Computed values

formula; system; method; remark; result
methyl-functionalized amorphous SiO2 (model of SiOCH) with 2.8 Si-CH3/nm² and 1.4 OH/nm²; "reaction C3H9OSi* + H* → C3H10OSi at a full inhibitor layer of (dimethylamino)trimethylsilane (bound by SiMe3(NMe2) + H* → SiC3H9* + C2H7N; 0.7 per nm²), 1.45 nm² cell"; ωB97M-V//r2SCAN+rVV10; "r2SCAN+rVV10 missed its lab check on layers' densities and losses; from a constrained structure, not a true saddle; one patch of a glass that a learned potential made; the products lie above the transition state; the saddle may be that of another motion; the slab may have a lower form"; activation barrier 5.60 eV
otherwise H-covered Si(001)-2×1, strained by −1.5% in its plane; reaction Cl* + H* → HCl(g) (recombinative desorption) with one atom from each of two neighbouring top atoms that aren't dimerised (SiH-Cl and SiH-H), 2.29 nm² cell; RPBE//r2SCAN+rVV10; "r2SCAN+rVV10 missed its lab check on barriers; a lower path may exist"; "activation barrier 1.95 eV; reverse barrier (from the adsorbed products) 1.52 eV"